Simulation summary

PBE+D3(BJ) gives a two-dimensional (2D) nanosheet of MoSSe (two monolayers stacked with a 180° twist, sulfur over hollow sites) a lattice constant a of 3.216 Å, a mean distance to the nearest neighbour of 2.446 Å, a height between the outermost atoms of 9.496 Å and a spacing of the two layers' centres of 6.254 Å.

PBE+D3(BJ) gives a two-dimensional (2D) nanosheet of AuInSe2 a lattice constant a of 4.323 Å, a mean distance to the nearest neighbour of 2.582 Å and a height between the outermost atoms of 3.672 Å.

PBE+D3(BJ) predicts that a sheet of MoSTe (two layers, parallel, Te over Mo) has a lattice constant a of 3.321 Å, a mean distance to the nearest neighbour of 2.516 Å, a height between the outermost atoms of 9.866 Å and a spacing of the two layers' centres of 6.481 Å.

r2SCAN+D3(BJ) predicts that SnCl4 (P2/c) has a lattice constant a of 6.306 Å, a lattice constant b of 7.192 Å, a lattice constant c of 6.183 Å, a density of 3.257 g/cm³, a mean distance to the nearest neighbour of 2.396 Å and a β of the conventional cell of 108.7 °.

PBE+D3(BJ) gives a two-dimensional (2D) nanosheet of tantalum disulfide (bilayer, 180° twist, S on top of S) a lattice constant a of 3.307 Å, a mean distance to the nearest neighbour of 2.469 Å, a height between the outermost atoms of 9.627 Å and a spacing of the two layers' centres of 6.489 Å.

PBE+D3(BJ) predicts that a two-dimensional (2D) nanosheet of PtSSe (bilayer, 180° twist, Se on top of S) has a lattice constant a of 3.619 Å, a mean distance to the nearest neighbour of 2.442 Å, a height between the outermost atoms of 8.698 Å and a spacing of the two layers' centres of 6.125 Å.

PBE+D3(BJ) gives a two-dimensional (2D) nanosheet of zirconium disulfide (bilayer, 180° twist, S on top of S) a lattice constant a of 3.637 Å, a mean distance to the nearest neighbour of 2.556 Å, a height between the outermost atoms of 9.190 Å and a spacing of the two layers' centres of 6.270 Å.

GGA-PBEsol predicts that Mn3Fe3Ge2 (#187) has a lattice constant a of 5.081 Å, a lattice constant c of 4.083 Å, a density of 8.687 g/cm³, a mean distance to the nearest neighbour of 2.472 Å and a mean distance from Ge to its 12 nearest neighbours of 2.543 Å.

PBE+D3(BJ) predicts that a sheet of Pt2STe (two layers, turned 180°, S over Te) has a lattice constant a of 3.784 Å, a mean distance to the nearest neighbour of 2.470 Å, a height between the outermost atoms of 10.59 Å and a spacing of the two layers' centres of 6.710 Å.

PBE+D3(BJ) gives Zr2SeTe3 (P3m1) a lattice constant a of 3.832 Å, a lattice constant c of 12.90 Å, a density of 6.521 g/cm³, a mean distance to the nearest neighbour of 2.820 Å and a mean distance from Zr to its 6 nearest neighbours of 2.838 Å.

PBE+D3(BJ) gives a two-dimensional (2D) nanosheet of zinc indium sulfide (two monolayers in the same orientation, sulfur above sulfur) a lattice constant a of 3.874 Å, a mean distance to the nearest neighbour of 2.434 Å, a height between the outermost atoms of 22.48 Å and a spacing of the two layers' centres of 12.99 Å.

GGA-PBEsol predicts that Fe2SiP (#26) has a lattice constant a of 2.829 Å, a lattice constant b of 5.887 Å, a lattice constant c of 5.285 Å, a density of 6.443 g/cm³, a mean distance to the nearest neighbour of 2.243 Å and a mean distance from Fe to its 6 nearest neighbours of 2.284 Å.

rev-vdW-DF2 predicts that a two-dimensional (2D) nanosheet of Bi2SeTe2 (parallel-stacked bilayer, Te on top of Se) has a lattice constant a of 4.306 Å, a mean distance to the nearest neighbour of 3.034 Å, a height between the outermost atoms of 18.62 Å and a spacing of the two layers' centres of 11.15 Å.

PBE+D3(BJ) predicts that a sheet of MoSeTe (two layers, turned 180°, Se over Te) has a lattice constant a of 3.389 Å, a mean distance to the nearest neighbour of 2.599 Å, a height between the outermost atoms of 10.76 Å and a spacing of the two layers' centres of 7.256 Å.

r2SCAN+rVV10 gives NbWSSe3 (#25) a lattice constant a of 3.357 Å, a lattice constant b of 12.80 Å, a lattice constant c of 5.809 Å, a density of 7.262 g/cm³, a mean distance to the nearest neighbour of 2.501 Å and a mean distance from W to its 6 nearest neighbours of 2.521 Å.

PBE+D3(BJ) predicts that a two-dimensional (2D) nanosheet of niobium disulfide (two monolayers in the same orientation, sulfur above sulfur) has a lattice constant a of 3.306 Å, a mean distance to the nearest neighbour of 2.467 Å, a height between the outermost atoms of 9.512 Å and a spacing of the two layers' centres of 6.375 Å.